- Al substituting for Mo at the coincidence interface of tetragonal MoSi2(110) with O-terminated α-quartz SiO2(0001), 1 solute per 1.59 nm², 9:7 surface unit cell match, twist angle 19°, SiO2 strain 4.4% and 4%: r²SCAN (remark: not checked against measurements; an idealized interface, with no sites tried inside the SiO2; the partner has distorted; the conductor would break within itself first; the fracture surfaces are metastable; the bare oxygen-rich face may have a lower form) free-surface segregation energy from a substitutional site in bulk MoSi2 (negative if bound) (solute on the MoSi2 fracture surface) -5.20 eV